First-principles data

Crystal & Space group & System & Functional & Cell volume per atom [Å³ per atom] \\
\hline
SrCa₂SSe₂ & Immm & -1.2% biaxial strain in the (001) plane & DFT-LDA & 24.5 \\
LaAu₄ & I4/mmm & - & HSEsol & 21.0 \\